Simulation summary

Formula	System	Functional	Remark	Result
the reaction Ta(HBr)(NH)Br* → Ta(NH)Br* + HBr* on N-terminated ε-TaN(10-11)	-	rev-vdW-DF2	the saddle is mainly another motion than the bond's breaking; further bonds break past the saddle	stretched Ta-Br bond length in the TS geometry (bond breaking) 3.55 Å; abs(ν$_{imag}$) at the TS, rigid slab 67 cm^-1; total net Bader charge of the adsorbed species in the TS geometry -0.13 e; ZPE difference between transition state and initial state -0.01 eV
Pt substituting for one Ru atom at a depth of 3.0 Å in Ru(10$\bar{1}$0)	-	rev-vdW-DF2	this method missed its lab check on pure metals	energy to replace one ruthenium atom with platinum using the elemental solids as reservoirs 0.13 eV; segregation energy ΔE$_{seg}$ referenced to a like site 4.6 Å beneath the surface (negative values favour this site) 0.19 eV
amorphous In-Zn oxide (In:Zn = 1:3)	O atom (neighbours Zn at 1.94 Å (which has 4 O), Zn at 2.02 Å (5 O), Zn at 2.03 Å (4 O), Zn at 2.07 Å (4 O)), defect-free, quenched sample 2, 1 eV broadening, energy scale calibrated to ZnO's measured peak	LAK with a full core hole on r²SCAN geometries	not checked against measurements; a learned potential made the glass	O K-edge absorption cross section at the 1st of 3 peaks 1.32 Mb; O K-edge XANES peak height (absolute cross section, 2nd of 3 peaks) 0.42 Mb; O K-edge NEXAFS cross section at the 3rd of 3 maxima 0.47 Mb
reaction HiPr-amd* → iPr-amd* + H* on Cu(111)	HiPr-amd: N,N'-diisopropylacetamidine, iPr-amd: N,N'-diisopropylacetamidinate	RPBE//rev-vdW-DF2	the reactant is unbound in this method, so this means little	activation energy from the adsorbed reactant 1.33 eV